compound	symmetry	system	method	remark	result
hexagonal germanium dioxide	-	P_Ge-N_O, charge 0, C1 symmetry, local vibrational mode: the 5th highest of 7, in a phonon gap	DFT-r2SCAN	its lab check passed, but had no case like this	harmonic wavenumber 428 cm-1; harmonic wavenumber (¹⁵N in place of ¹⁴N at the defect's N) 426 cm-1; harmonic wavenumber (¹⁸O in place of ¹⁶O at an O 1.58 Å from the defect's P) 419 cm-1
antipolar orthorhombic (Pbca) HfO2	-	clamped to the polar phase's (101) plane at +3% biaxial strain, in its own lowest orientation	DFT (LDA)	not checked against measurements	energy relative to the polar Pca21 film -12.6 meV per formula unit
cubic cobalt disilicide (CoSi₂)	#225	diffusion of interstitial F, P_HF = P_H₂ = 1 bar, hypothetical dilute solution with compound formation suppressed	r²SCAN+rVV10 + harmonic transition-state theory on rescaled r²SCAN geometries and vibrations	not checked against measurements; reaching this path from the most stable site may cost more	log10 of the permeability in atoms/(m s) (100 °C) -30.6; log10 of the permeability in atoms/(m s) (400 °C) -8.9; log10 of the permeability in atoms/(m s) (800 °C) 1.3
β-Si₃N₄(0001) with surface densities of 6.0 nm⁻² for NH₂ and 6.0 nm⁻² for NH	-	band of the N-H stretch of hydrogen-bonded NH bonded to two Si (one mode per cell) at the reacting site after the step N-H* + HfBr4 → N-HfBr3* + HBr, 1.5 nm² per periodic cell	r²SCAN+rVV10	the product may have lower forms	mean length of the stretching bonds 1.034 Å; Cartesian force constant between the bond's two atoms (along the bond) 32.2 eV/Å²; hydrogen-bond length from H to N 1.85 Å
(101) surface of α-cristobalite SiO₂ with 4.9 Q³ silanols/nm²	-	band of the bend of OH bonded to Si (mixed with the bend of OH bonded to Hf and Si; one mode per cell) at the reacting site after the step Hf-O-H* + Ti(OMe)4 → Hf-O-Ti(OMe)3* + MeOH (earlier: HfCl4 binds at O-H and loses Cl as HCl, then H2O replaces the grafted group's Cl with OH, releasing HCl (three times)), 1.6 nm² per periodic cell	rev-vdW-DF2	such values missed their lab check in r2SCAN+rVV10; the product may have lower forms	harmonic wavenumber 1059 cm-1
amorphous InGaZnO₄ with a surface OH density of 6.9 nm⁻²	-	band of the W-F stretch of F bonded to W (one mode per cell) at the reacting site after the step O-WF5* + H2O → O-WF4(OH)* + HF (earlier: WF6 binds at O-H and loses F as HF), 1.2 nm² per periodic cell	r²SCAN+rVV10	not checked against measurements; one small patch, and a learned potential made the glass; the product may have lower forms	infrared intensity (per cell, field normal to the surface) 39 km/mol
the reaction CH3C* → CH2C* + H* on Ni/Si-terminated NiSi(010) (axes b < a < c)	-	-	rev-vdW-DF2	-	C-H distance in the transition state (breaking bond) 1.54 Å; magnitude of the transition state's imaginary frequency (rigid slab) 860 cm-1; net Bader charge on the adsorbate in the transition state -1.46 e; zero-point correction to the forward barrier -0.14 eV
simulation model 2 of a non-crystalline SiO₂ layer over non-crystalline InGaZnO₄	-	Ga atom (bonded to 3 O at 1.82 to 1.96 Å and 1 N at 1.91 Å; bonded to the added N; 4.1 Å into the amorphous InGaZnO4 from the interface) at an O vacancy with added N (charge +1; 2.2 Å into the amorphous InGaZnO4 from the interface) in a stack	PBEsol ΔSCF on HSE06 geometries	atoms' shifts narrowly missed their lab check; one small model of the interface; includes a wider rearrangement of the stack; atoms move off their sites	core-level Ga 2p binding-energy shift (relative to the mean line inside the amorphous InGaZnO4 without the defect) 0.33 eV; initial-state part of the Ga 2p shift (relative to the mean line inside the amorphous InGaZnO4 without the defect) 0.59 eV; final-state (screening) part of the Ga 2p shift (relative to the mean line inside the amorphous InGaZnO4 without the defect) -0.26 eV